First-principles data

[evGW0@r²SCAN] Ba2AuP [Fm-3m, No. 225]: calculated E_gap = 1.10 eV
[DSH] polar orthorhombic ZrO2, +1% biaxial strain in the (010) plane, other dimensions held: calculated E_gap = 6.44 eV [experiment: unstrained ZrO2 (phase not stated): band gap = 5.8 eV (indirect)]